Simulation summary

Crystal; Space group; Functional; Result
lanthanum magnesium zinc germanide (LaMgZnGe2); I-4m2; DFT (r2SCAN); "germanium 4s occupation number per atom 1.5; occupied Ge 4s band centre relative to EF -8.71 eV; germanium 4p occupation number per atom 3.5; occupied Ge 4p band centre relative to EF -2.84 eV"
silver palladium fluoride (Ag3PdF7); Cm; DFT (r2SCAN); "electron effective mass mn* (density of states) 4.8 m_0; effective density of states in the conduction band at 300 K 2.7e+20 cm^-3; energy of the next conduction band above the lowest one 0.17 eV; mh* 5.2 m_0; hole density-of-states effective mass 9.5 m_0; hole effective density of states (Nv) at 300 K 7.3e+20 cm^-3"
calcium iron neptunium oxide (Ca2FeNpO6); P-1; r2SCAN+U; "magnitude of the Fe spin magnetic moment with spin-orbit coupling 3.34 μB; magnitude of the Np spin magnetic moment with spin-orbit coupling 1.04 μB; net spin moment μS from a spin-orbit calculation 4.94 μB per formula unit"
thallium samarium terbium sulfide (Tl2SmTbS4); P2/m; r2SCAN+rVV10; "me*[100] 0.67 m_0; b-axis electron effective mass 0.84 m_0; electron effective mass perpendicular to the ab plane 5.1 m_0"
intermetallic La2PtZn3Al4; P-4m2; DFT (r2SCAN); "mean Bader charge on lanthanum atoms 1.47 e; mean Bader charge on platinum atoms -2.59 e; mean Bader charge on zinc atoms -1.31 e; mean Bader charge on aluminum atoms 0.90 e"
Bi2S2BrCl; Pmm2; r2SCAN shifted to the HSE06 gap + spin-orbit coupling; "long-wavelength refractive index 3.15; high-frequency dielectric constant ε∞ 9.90; refractive index at a wavelength of 589 nm 4.09; optical birefringence (λ → ∞) 0.975; birefringence at a wavelength of 589 nm 2.488; optical absorption edge at 1 μm⁻¹ (direct transitions only) 1.70 eV"
bismuth ruthenium fluoride (BiRuF6); R-3; DFT (r2SCAN); volume 15.1 Å³/atom
neodymium rhodium germanide (Nd4Rh4Ge3); C2/c; DFT (r2SCAN); DOS at the Fermi level 0.43 per eV per atom
KTlSeO3; P-3m1; hybrid DFT (HSE06); calculated band-gap energy 4.16 eV
Ti3Pd2In3; Immm; DFT (r2SCAN); calculated band-gap energy 0.00 eV
intermetallic LaY2Mg6; P6/mmm; DFT (r2SCAN); "lanthanum 5d occupation number per atom 3.0; occupied La 5d band centre relative to EF -1.28 eV; lanthanum 4f occupation number per atom 0.1; occupied La 4f band centre relative to EF -0.72 eV; yttrium 4d occupation number per atom 2.6; occupied Y 4d band centre relative to EF -1.19 eV"
intermetallic Co5InGa4; P4/mmm; DFT (r2SCAN); "average Bader volume per Co atom 12.3 Å³; average Bader volume per In atom 15.8 Å³; average Bader volume per Ga atom 11.6 Å³"
sodium titanium bromide (Na6TiBr8); R-3m; r2SCAN+U+rVV10 shifted to the HSE06 gap; "optical absorption edge at 10 μm⁻¹ (direct transitions only) 5.88 eV; α at 589 nm (direct transitions only) 0.00 per μm; ideal PCE at 0.5 μm absorber thickness (direct transitions only) 0.5 %"
intermetallic LaPd2In3; P6/mmm; DFT (r2SCAN); "La 5d partial density of states at the Fermi level per eV per La atom 0.74; La 4f partial density of states at the Fermi level per eV per La atom 0.089; Pd 4d partial density of states at the Fermi level per eV per Pd atom 0.20; In 5s partial density of states at the Fermi level per eV per In atom 0.031; In 5p partial density of states at the Fermi level per eV per In atom 0.40"
CoFePaO6; P42nm; r2SCAN+U; conduction-band effective mass 2.30 m_0
calcium lead telluride (Ca3PbTe4); Pmmm; r2SCAN+rVV10; formation energy per atom -1.55 eV atom⁻¹